Computed values

Compound, Case, Functional, Remark, Result
near-interface Si DB (three Si back bonds) with extra F in HfSiO4/Si(001), "in the silicon layer, 0.6 Å away from interface 2 with HfSiO4, bottom (001) face", r2SCAN, "one site in one model; the site was built around H, so may be tight; a lower structure may be missing; not checked against measurements", "E(products) − E(reactants) for passivation by atom exchange with molecular F2, with εF at silicon midgap -4.93 eV; passivation energy with HF, releasing 1/2 H2 (negative if exothermic, Fermi level at Si midgap) -2.11 eV"
"O-vacancy defect with 2 added F near the interface of amorphous HfO2 on amorphous SiO2, model 2", distance from interface 1 into the amorphous HfO2: 1.0 Å, HSE06, one site in one model; a lower structure may be missing; not checked against measurements, "reaction energy of passivation with F2 as the atomic reservoir, EF at midgap of amorphous HfO2 (negative if exothermic) -8.54 eV; E_pass for passivation with 2 HF molecules and H2 evolution, negative if exothermic, EF = midgap of amorphous HfO2 -2.73 eV"
O vacancy near the HfO2-on-Si(001) interface after F addition to the defect, "depth 6.5 Å into a-HfO2 above interface 1, the upper Si(001) face", HSE06, one site in one model; a lower structure may be missing; not checked against measurements, "E(products) − E(reactants) for passivation by atom exchange with molecular F2, with εF at silicon midgap -5.52 eV; passivation energy with HF, releasing 1/2 H2 (negative if exothermic, Fermi level at Si midgap) -2.61 eV"
Si dangling bond (backed by two Si and one O) with added F near the interface of SiO2 on Si0.75Ge0.25(001) strained to Si, "depth in Si0.75Ge0.25 = 0.8 Å, relative to interface 2", HISS, "one site in one model; the site was built around H, so may be tight; a lower structure may be missing; not checked against measurements", "passivation reaction energy relative to F2 molecules, with the Fermi level at Si0.75Ge0.25 midgap (negative if exothermic) -5.09 eV; passivation energy using HF, liberating 1/2 H2, negative when exothermic, with EF at gap centre of Si0.75Ge0.25 -2.05 eV"
N vacancy with 2 F atoms added near the interface between Si2N2O and Si(001), 0.2 angstroms inside the silicon from interface 1, HSE06, one site in one model; the defect moves or rebonds away from this site; not checked against measurements, "E(products) − E(reactants) for passivation by atom exchange with molecular F2, with εF at silicon midgap -9.04 eV; passivation reaction energy (negative if exothermic) from 2 HF, releasing H2 (Fermi level at mid-gap of Si) -3.23 eV"